Computed values

CaMg₆Lu (P-6m2) was studied in PBEsol, where its elastic constant C33 equals 81.02 GPa, its elastic constant C44 equals 20.55 GPa, its Poisson's ratio (Hill average) equals 0.312, its longitudinal speed of sound in a polycrystal equals 4.371 km/s, its transverse speed of sound in a polycrystal equals 2.283 km/s and its elastic Debye temperature equals 260.6 K.

Ru₄AgGa₅ (P4/mmm) was studied in PBEsol, where its elastic constant C33 equals 221.7 GPa, its elastic constant C44 equals 67.19 GPa, its Poisson's ratio (Hill average) equals 0.346, its longitudinal speed of sound in a polycrystal equals 5.124 km/s, its transverse speed of sound in a polycrystal equals 2.484 km/s and its elastic Debye temperature equals 345.7 K.

Rb₃ClBr₂ (P-3m1) (lattice parameters set to Cs₃ClBr₂ values) was studied in LDA, where its elastic constant C33 equals 17.34 GPa, its elastic constant C44 equals 8.39 GPa, its Poisson's ratio (Hill average) equals 0.203, its longitudinal speed of sound in a polycrystal equals 2.496 km/s, its transverse speed of sound in a polycrystal equals 1.524 km/s and its elastic Debye temperature equals 145.1 K.

Within PBEsol, Ti₃Ru₂Al (P4/mmm) (lattice parameters set to Ti₃Cu₂Al values) is found to have an elastic constant C33 of 205.5 GPa, an elastic constant C44 of 62.32 GPa, a Poisson's ratio (Hill average) of 0.357, a longitudinal speed of sound in a polycrystal of 6.068 km/s, a transverse speed of sound in a polycrystal of 2.858 km/s and an elastic Debye temperature of 393.4 K.